Simulation summary

| Compound | Space group | System | Functional | Electron affinity [eV] |
|---|---|---|---|---|
| GaAl$_{3}$Sb$_{4}$ | R3m | (11$\bar{2}$0) slab, 6.6 Å slab | PBE | 4.76 |
| AgPb$_{4}$O$_{4}$Cl | P4/n | sheet, 2L | optB88-vdW | 3.05 |